Calculated properties

[DFT (r2SCAN)] CoFe8 [R-3, no. 148]: total magnetic moment per atom = 2.56 μ_B/atom
[DFT (r2SCAN)] SScSe [P-1, no. 2]: total magnetic moment per atom = 0.00 μ_B/atom
[r2SCAN+rVV10] Li2S4SiZn [Pc, no. 7]: total magnetic moment per atom = 0.00 μ_B/atom
[r2SCAN+U] erbium iron borate [R32, no. 155] (remark: 4f moments left out): total magnetic moment per atom = 0.00 μ_B/atom
[DFT (r2SCAN)] N3OTi8 [C2/m, no. 12]: total magnetic moment per atom = 0.00 μ_B/atom
[BEEF-vdW] GdAG (GAG): total magnetic moment per atom = 0.00 μ_B/atom
[r2SCAN+rVV10] Li2O7P2Pd [Imma, no. 74]: total magnetic moment per atom = 0.00 μ_B/atom
[DFT (r2SCAN)] La4Ag3Ga [Amm2]: total magnetic moment per atom = 0.00 μ_B/atom
[hybrid DFT (HSE06)] ordered In0.875Al0.125As [F-43m, no. 216]: total magnetic moment per atom = 0.00 μ_B/atom
[DFT (r2SCAN)] LaSiTa [P4/nmm, no. 129]: total magnetic moment per atom = 0.00 μ_B/atom
[DFT (r2SCAN)] AlSe2Y4 [I4/mmm, no. 139]: total magnetic moment per atom = 0.00 μ_B/atom
[DFT (r2SCAN)] Tb5Ge3C [P63/mcm] (remark: 4f moments left out): total magnetic moment per atom = 0.00 μ_B/atom
[hybrid DFT (HSE06)] La2NpO6 [C2/m, no. 12] (remark: the magnetic order is undecided): total magnetic moment per atom = 0.11 μ_B/atom
[r2SCAN+rVV10] Ac2O6Os [P21/c, no. 14]: total magnetic moment per atom = 0.00 μ_B/atom
[DFT (r2SCAN)] Dy4Hg [R-3m, no. 166] (remark: 4f moments left out): total magnetic moment per atom = 0.00 μ_B/atom
[DFT (r2SCAN)] GaO6Sb3 [Cmc21, no. 36]: total magnetic moment per atom = 0.00 μ_B/atom
[r2SCAN+rVV10] Bi4O7 [P-1, no. 2]: total magnetic moment per atom = 0.00 μ_B/atom
[r2SCAN+rVV10] Ag3InGa2Se6 [I-4]: total magnetic moment per atom = 0.00 μ_B/atom
[HSE06+D3] ScInTe3 [R3m]: total magnetic moment per atom = 0.00 μ_B/atom
[DFT (r2SCAN)] Ba24O36VZr5 [P-1, no. 2] (remark: the magnetic order is undecided): total magnetic moment per atom = 0.02 μ_B/atom
[DFT (r2SCAN)] Al3Au2Sr [C2/m, no. 12]: total magnetic moment per atom = 0.00 μ_B/atom
[r2SCAN+rVV10] Tl4PbTe3 [I4/mcm]: total magnetic moment per atom = 0.00 μ_B/atom
[r2SCAN+rVV10] CaYSbSe4 [P2/m]: total magnetic moment per atom = 0.00 μ_B/atom
[DFT (r2SCAN)] B2Ga2O7Sr [Cm, no. 8]: total magnetic moment per atom = 0.00 μ_B/atom